Simulation summary

With optB88-vdW, we obtain for As$_{P}$ (site 2 of 3) in InAl$_{4}$N$_{2}$P$_{3}$ [#160] (As doping level: 16.7%) a calculated energy of the lowest unoccupied state relative to the highest occupied state of 0.000 eV.
With r2SCAN+D3(BJ)-ATM, we obtain for In$_{4}$NP$_{3}$ [#25] a calculated energy of the lowest unoccupied state relative to the highest occupied state of 0.000 eV.
With optPBE-vdW, we obtain for Sb substituting for Cd (site 1 of 3) in Mg2Cd3Te5 [Cm] (1 in 9) a calculated energy of the lowest unoccupied state relative to the highest occupied state of 0.456 eV.
With PBEsol, we obtain for Ta$_{Pb}$ (site 1 of 2) in lead oxide (Pb$_{3}$O$_{4}$) [#55] (1 out of 12) a calculated energy of the lowest unoccupied state relative to the highest occupied state of 0.000 eV.
Calculations on V$_{O}^{×}$ in strontium osmium oxide (Sr$_{2}$OsO$_{6}$) [#147] (27 atoms/cell) with HSE06 yield a calculated energy of the lowest unoccupied state relative to the highest occupied state of 0.752 eV, a M$_{tot}$ per cell of 2 μ_B and a largest local spin magnetic moment μ$_{spin}$ of 0.624 μ_B.
With HISS, we obtain for Re$_{Ta}$ in gadolinium tantalum oxide (GdTaO$_{4}$) [#13] (1 out of 4) a calculated energy of the lowest unoccupied state relative to the highest occupied state of 3.099 eV, a M$_{tot}$ per cell of 30 μ_B and a largest local spin magnetic moment μ$_{spin}$ of 6.947 μ_B.
Calculations on a neutral I interstitial in TiI2O7 [Cmc21, No. 36] (40-site supercell) with PBEsol (remark: doubtful: the cell's symmetry or starting geometry may have kept it from a lower structure) yield a calculated energy of the lowest unoccupied state relative to the highest occupied state of 0.000 eV.
With HSE06, we obtain for N substituting for S (site 2 of 2) in CsScS2 [R3m] (1 in 14) (remark: doubtful: a missing or small moment may come from starting with too little spin, or none) a calculated energy of the lowest unoccupied state relative to the highest occupied state of 0.000 eV.
Calculations on Cs$_{Sr}$ in strontium ruthenium oxide (SrRu$_{2}$O$_{6}$) [#162] (Cs doping level: 12.5%) with PBEsol yield a calculated energy of the lowest unoccupied state relative to the highest occupied state of 0.000 eV.
Calculations on LiTiP$_{2}$O$_{7}$ [#4] with B3LYP yield a calculated energy of the lowest unoccupied state relative to the highest occupied state of 3.280 eV and a largest local spin magnetic moment μ$_{spin}$ of 0.770 μ_B.
Calculations on Ru$_{Te}$ in InSiTe$_{3}$ [#162] (Ru doping level: 16.7%) with HSE06 yield a calculated energy of the lowest unoccupied state relative to the highest occupied state of 0.000 eV.
Calculations on Sb$_{Te}$ in Cd$_{5}$S$_{2}$Se$_{2}$Te [#8] (1 out of 4) with HSE06 yield a calculated energy of the lowest unoccupied state relative to the highest occupied state of 0.000 eV.
With HSEsol, we obtain for a neutral Ta-on-Nb antisite in TaNbAs2 [Imm2] (under -2.4% of biaxial strain in the (001) plane ({001} on the underlying tetragonal axes), 36-atom cell) a calculated energy of the lowest unoccupied state relative to the highest occupied state of 0.000 eV.
With PBEsol, we obtain for Bi substituting for Te in Ge2STe [R3m] (25% Bi) a calculated energy of the lowest unoccupied state relative to the highest occupied state of 0.000 eV.
With vdW-DF3-opt1, we obtain for yttrium antimonide (YSb$_{7}$) [#8] (intermediate pair configuration) a calculated energy of the lowest unoccupied state relative to the highest occupied state of 0.000 eV.
Calculations on In$_{Al}$ in titanium aluminum nitride (Ti$_{4}$AlN$_{3}$) [#194] (In doping level: 25%) with r2SCAN+D3(BJ)-ATM yield a calculated energy of the lowest unoccupied state relative to the highest occupied state of 0.000 eV.